Gd1 Hg4 La1 Rh2 [Cmcm]; PBE+U; volume: 23 Å³ per atom
LiWRu2 [Fm-3m]; DFT (r2SCAN); bulk modulus: 235 GPa
CuBiS2 [P3m1], at 2 GPa; DFT-PBE; density of states within about 0.2 eV of the Fermi level: 0.572 states/eV per atom; mean Fermi velocity: 4.012 10⁵ m/s
Ni3 O6 S1 [R3], spin-unpolarized; DFT (r2SCAN) (remark: doubtful: it includes the strain energy of another functional's geometry); energy relative to the ferromagnetic start: 920.4 meV per Ni atom
Hf1 O8 Ti2 Zr1 [Cm], -3% axial strain in the [010] direction; DFT-PBEsol; energy relative to the unstrained cell: 7.655 meV/atom; uniaxial stress, positive in tension: -6.012 GPa
SnSi7C8 [P3m1], -2% uniaxial strain along [0001]; GFN1-xTB (tight binding); calculated band gap: 2.0 eV
Cs2Cu2TiSe4 [P42/mcm], at 1.5 GPa; DFT-PBEsol; electron effective mass: 0.72 electron masses
Pd2 Se3 Te1 [Pc], biaxial ε_∥ = -4.5%, (001) plane; rev-vdW-DF2; volume: 22 Å³ per atom
Ba2Mn3O5 [C2/m]; PBE+U; formation energy: -2.3 eV per atom
Al1 Ga1 P2 [Cm], biaxial ε_∥ = +1.6%, (001) plane; DFT-PBEsol (remark: without LO-TO splitting); highest zone-center phonon: 426 cm⁻¹
C2 Cr1 Mo1 [R-3m]; PET-OMat-S (machine-learned potential); lowest optical phonon at the zone centre (negative if imaginary): -54.95 cm⁻¹
Al1 F6 Li1 Mg1 [P312]; r2SCAN+D3(BJ) (remark: doubtful: it includes the strain energy of another functional's geometry); formation energy: -3.7 eV per atom
Ag2 Ba1 Te4 Zr1 [Cmm2], +2% axial strain in the [100] direction; DFT-PBE; lowest optical phonon at the zone centre (negative if imaginary): 25.67 cm⁻¹
Ge1 O6 Si2 [C222], external pressure of 2 GPa; DFT-PBE; lattice constant a: 5.142 Å; lattice constant b: 9.025 Å; lattice constant c: 5.679 Å; density: 2.833 g/cm³; mean distance to the nearest neighbour: 1.632 Å; change in volume: -1.696 %
Ag1 Zr2 [I4/mmm]; DFT-PBE; lowest optical phonon at the zone centre (negative if imaginary): 113.3 cm⁻¹
defect chalcopyrite ZnGa2Se4; DFT (LDA); hole mass (harmonic mean over directions): 0.251 m_e